Calculated properties

Compound	System	Method	Remark	Result
low quartz (SiO2)	H_i defect, net spin moment: 1 μB for charge 0, 0 μB for charge -1	HSE06	one charge is never the lowest (negative U); one vibration describes it poorly; such barriers missed their lab check, and real ones can be far lower	ΔE_b for electron capture, q = 0 (classical, from potential energy curves along the configuration coordinate) 0.07 eV; Marcus-theory energy barrier to electron capture, initial charge 0 0.02 eV; activation barrier for capture of a hole at charge -1, Marcus model 0.40 eV
gaseous CoF2	name: cobalt difluoride	r2SCAN-D4//ωB97X-D3(BJ)	not checked against measurements	vertical ionization potential 10.70 eV; ionization energy (adiabatic) 10.52 eV; vertical EA 2.09 eV; electron affinity (adiabatic) 2.10 eV; anion vertical detachment energy 2.26 eV